DFT results

At the HSE06 on r²SCAN geometries level, an H atom (neighbours Zn at 1.74 Å (which has 3 O), In at 1.77 Å (3 O); nearest O at 2.77 and 3.02 Å) at an O vacancy holding one H (charge +1; as H on metal; the missing O was bonded to 1 In, 1 Ga and 1 Zn; nearest metals In at 2.0 Å, Zn at 2.0 Å, Ga at 3.4 Å, In at 3.6 Å and Zn at 4.1 Å) in amorphous InGaZnO4 of low density (4.75 g/cm³) (remark: such values missed their lab check, which had only other elements; a learned potential made the glass) shows a ²H NMR quadrupolar coupling parameter C_Q of 0.075 MHz and an asymmetry parameter η of the electric field gradient tensor of 0.20.